DFT results

Task: estimate the PBEsol+DMFT result for FeSn2 (iron distannide) (space group I4/mcm) (remark: not the ground state).
Answer: largest screened d-shell local moment in the paramagnetic phase 1.445 μ_B and largest instantaneous d-electron local moment 2.149 μ_B

Task: estimate the PBEsol+DMFT result for a (110) film of FeP4 (about 9 Å thick).
Answer: largest screened d-shell local moment in the paramagnetic phase 0.017 μ_B and largest instantaneous d-electron local moment 1.555 μ_B

Task: estimate the PBEsol+DMFT result for the (11-20) face of CrNaSe2 (space group R3m) (7.4 Å film).
Answer: largest screened d-shell local moment in the paramagnetic phase 3.266 μ_B and largest instantaneous d-electron local moment 3.478 μ_B

Task: estimate the PBEsol+DMFT result for the (100) surface of YFePdSi2 (space group I-4m2) (9.9 Å film).
Answer: largest screened d-shell local moment in the paramagnetic phase 1.457 μ_B, largest instantaneous d-electron local moment 2.121 μ_B and m*/m_band 1.918